First-principles data

[r²SCAN+rVV10] BiSbTe (Pnma, orthorhombic): √⟨u_a²⟩ of Bi at 298 K = 0.124 Å, √⟨u_b²⟩ of Bi at 298 K = 0.121 Å, root-mean-square displacement of bismuth along the c axis at 298 K = 0.135 Å, √⟨u_a²⟩ of Sb at 298 K = 0.131 Å, √⟨u_b²⟩ of Sb at 298 K = 0.112 Å, root-mean-square displacement of antimony along the c axis at 298 K = 0.127 Å
[r²SCAN + spin-orbit coupling] Al2SiTe (I-42d, tetragonal), electrons: Seebeck coefficient (1e+18 cm⁻³ doping, 600 K) = -583 μV K⁻¹, Seebeck coefficient (1e+19 cm⁻³ doping, 600 K) = -386 μV K⁻¹, Seebeck coefficient (1e+20 cm⁻³ doping, 600 K) = -199 μV K⁻¹, Seebeck coefficient (1e+21 cm⁻³ doping, 600 K) = -68 μV K⁻¹
[r²SCAN] Sr2ScIrO6 (C2/m, monoclinic) (remark: has imaginary modes; without LO-TO splitting): highest optical phonon frequency at Γ = 805 cm^-1
[r²SCAN + spin-orbit coupling] antimony(III) selenide (Fdd2, orthorhombic), electrons (remark: The undoped crystal's own electrons and holes change the coefficient by 10 μV/K or more up to 10¹⁹ per cm³ at 600 K and up to 10²⁰ at 900 K, and the second set's often at heavier doping and lower temperature too. Those values hang on the gap, and on giving electrons and holes the same relaxation time. r2SCAN usually makes a gap too narrow. HSE06 gives these bands a gap of 0.39 eV): Seebeck coefficient (1e+18 cm⁻³ doping, 600 K) = -71 μV K⁻¹, Seebeck coefficient (1e+19 cm⁻³ doping, 600 K) = -230 μV K⁻¹, Seebeck coefficient (1e+20 cm⁻³ doping, 600 K) = -154 μV K⁻¹, Seebeck coefficient (1e+21 cm⁻³ doping, 600 K) = -66 μV K⁻¹